Computed values

| Formula | Case | Method | Result |
|---|---|---|---|
| second intermediate in the aqueous cleavage of the Si-O bond of SiF2-O in the ring SiF2O(SiH2O)3 (a cluster model of SiO2) by acid hydrolysis with H3O⁺ | 3 further explicit waters, etchant at 1 mol/L, associative path; at this point: adduct | B3LYP-D4/C-PCM | Si–O distance to the leaving group 1.656 angstrom |
| first transition state in the aqueous cleavage of the Si-O bond of Si(CH=CH2)(OH)2-OSiH3 (a cluster model of a low-k film or a silane's monolayer) by water (helped by H3PO4) | 3 further explicit waters, etchant at 1 mol/L, associative path; at this point: Si-O forms | B3LYP-D4/C-PCM | Si–O distance to the leaving group 1.678 angstrom; unsigned wavenumber of the imaginary mode 91 cm⁻¹; r(Si–O, forming) 2.260 angstrom; bond angle between the attacking and departing groups 178 degrees |
| reaction intermediate for Si–O bond cleavage by HF2⁻ in the SiO2 cluster model Si(OH)3-OSiH3 in aqueous solution | 3 further explicit waters, etchant at 1 mol/L, associative path; at this point: adduct | B3LYP-D4/C-PCM | Si–O distance to the leaving group 1.715 angstrom; length of the new Si-F bond 1.761 angstrom; entering group–reaction centre–leaving group bond angle 178 degrees |
| the second intermediate in the aqueous cleavage of the Si-O bond of Si(NHSiH3)(OSiH3)(OH)-OSiH3 (a cluster model of silicon oxynitride) by water (helped by H3PO4) | 3 further explicit waters, etchant at 1 mol/L, associative path; at this point: adduct | B3LYP-D4/C-PCM | Si–O distance to the leaving group 1.649 angstrom |
| the intermediate in the aqueous cleavage of the Si-O bond of SiH3-OH by H3PO4 | 3 further explicit waters, etchant at 1 mol/L, associative path; at this point: adduct | B3LYP-D4/C-PCM | Si–O distance to the leaving group 2.278 angstrom |
| reaction intermediate for Si–O bond cleavage by F⁻ in Si(OH)3-OSi(OH)3 (SiO2 cluster model) in aqueous solution | no further explicit waters, etchant at 1 mol/L, associative path; at this point: adduct | B3LYP-D4/C-PCM | Si–O distance to the leaving group 1.753 angstrom; length of the new Si-F bond 1.744 angstrom; entering group–reaction centre–leaving group bond angle 179 degrees |
| second intermediate in Si–O bond cleavage of Si(OSiH3)2(OH)-OH (SiO2 cluster model) by HF in water | 3 further explicit waters, etchant at 1 mol/L, associative path; at this point: adduct | B3LYP-D4/C-PCM | Si–O distance to the leaving group 1.860 angstrom; length of the new Si-F bond 1.720 angstrom; entering group–reaction centre–leaving group bond angle 180 degrees |
| TS1 for Si–O bond cleavage in Si(OH)3-OSiH3 (SiO2 cluster model) by aqueous H2F3⁻ | 3 further explicit waters, etchant at 1 mol/L, associative path; at this point: Si-F forms and H transfer | B3LYP-D4/C-PCM | Si–O distance to the leaving group 1.633 angstrom; unsigned wavenumber of the imaginary mode 154 cm⁻¹; r(Si–F, forming) 2.193 angstrom; bond angle between the attacking and departing groups 83 degrees |